Simulation summary

One N2 molecule in non-crystalline SiO2 with 1 mol of OH per 6 mol of Si (simulation cell Si36O75H6) (at one cell's bottleneck, in a ring of 7 Si and 7 O atoms, centred 2.01 Å from the nearest atom of the undisturbed glass, closest contact N to O 2.50 Å) was studied in rev-vdW-DF2 on r2SCAN+rVV10 geometries (remark: not checked against measurements; the glass is a bond-switching model), where its permeation activation energy E_P (maximum along the most favorable pathway through the glass, measured from the free gas) equals 1.20 eV and its diffusion activation energy E_D (maximum along the most favourable pathway through the glass, measured from the most stable site) equals 1.40 eV.
Within r2SCAN on r2SCAN+rVV10 geometries, one He atom in amorphous Si40C44H60 (SiC:H, [H] = 42 at.%) (at one cell's bottleneck, in a ring of 9 Si and 9 C atoms, centred 1.66 Å from the nearest atom of the undisturbed glass, closest contact He to H 1.94 Å) (remark: not checked against measurements; the glass is a bond-switching model) is found to have a permeation activation energy E_P (maximum along the most favorable pathway through the glass, measured from the free gas) of 0.62 eV and a diffusion activation energy E_D (maximum along the most favourable pathway through the glass, measured from the most stable site) of 0.62 eV.
Within PBE0-D3(BJ) on r2SCAN+rVV10 geometries, one HCl molecule in Si4O5N2 glass (at one cell's bottleneck, in a ring of 7 Si, 3 N and 4 O atoms, centred 2.14 Å from the nearest atom of the undisturbed glass, closest contact H to O 1.55 Å) (remark: not checked against measurements; a learned potential made the glass; for the intact gas, which may also react with the glass; a lower path may be missing; the top is approximate, as no saddle converged) is found to have a permeation activation energy E_P (maximum along the most favorable pathway through the glass, measured from the free gas) of 2.68 eV and a diffusion activation energy E_D (maximum along the most favourable pathway through the glass, measured from the most stable site) of 2.86 eV.
One He atom in hydrogenated amorphous silicon carbon nitride (SiCN:H) with 39 at.% H (model composition Si36N22C28H54) (at one cell's bottleneck, centred 1.88 Å from the nearest atom of the undisturbed glass, closest contact He to H 2.17 Å) was studied in PBE0-D3(BJ) on r2SCAN+rVV10 geometries (remark: not checked against measurements; the glass is a bond-switching model), where its permeation activation energy E_P (maximum along the most favorable pathway through the glass, measured from the free gas) equals 0.09 eV and its diffusion activation energy E_D (maximum along the most favourable pathway through the glass, measured from the most stable site) equals 0.13 eV.
Within PBE0-D3(BJ) on r2SCAN+rVV10 geometries, one Ar atom in densified non-crystalline SiO2 (at one cell's bottleneck, in a ring of 7 Si and 7 O atoms, centred 1.83 Å from the nearest atom of the undisturbed glass, closest contact Ar to O 2.43 Å) (remark: not checked against measurements; the glass is a bond-switching model) is found to have a permeation activation energy E_P (maximum along the most favorable pathway through the glass, measured from the free gas) of 3.15 eV and a diffusion activation energy E_D (maximum along the most favourable pathway through the glass, measured from the most stable site) of 2.79 eV.
Within r2SCAN+rVV10, one Ne atom in amorphous ZrO2 (remark: not checked against measurements; a learned potential made the glass) is found to have a median activation energy of permeability for 5 model cells (peak of the lowest-barrier path across the glass, gas-phase reference) of 2.98 eV, a permeation barrier including zero-point energy, from the gas phase to the top of the easiest path through the glass (median over 5 cells) of 3.03 eV, an activation energy for diffusion, from the most stable site to the top of the easiest path through the glass (median of 5 cells) of 2.48 eV and a zero-point-corrected migration barrier (maximum along the most favorable pathway through the glass, referenced to the deepest site, median of 5 simulation cells) of 2.49 eV.
Within r2SCAN on r2SCAN+rVV10 geometries, one H2O molecule in TiO2 glass (at one cell's bottleneck, centred 1.59 Å from the nearest atom of the undisturbed glass, closest contact H to O 1.38 Å) (remark: not checked against measurements; a learned potential made the glass; bonds of the glass change; for the intact gas, which may also react with the glass; the gas reacts beyond the saddle; a lower path may be missing) is found to have a permeation activation energy E_P (maximum along the most favorable pathway through the glass, measured from the free gas) of 2.37 eV and a diffusion activation energy E_D (maximum along the most favourable pathway through the glass, measured from the most stable site) of 3.11 eV.
One He atom in a-SiBCN containing 8 at.% H (Si28B24N54C8H10 cell) (at one cell's bottleneck, in a ring of 3 Si, 4 B, 1 C and 6 N atoms, centred 1.46 Å from the nearest atom of the undisturbed glass, closest contact He to H 1.74 Å) was studied in PBE0-D3(BJ) on r2SCAN+rVV10 geometries (remark: not checked against measurements; the glass is a bond-switching model), where its permeation activation energy E_P (maximum along the most favorable pathway through the glass, measured from the free gas) equals 0.42 eV and its diffusion activation energy E_D (maximum along the most favourable pathway through the glass, measured from the most stable site) equals 0.47 eV.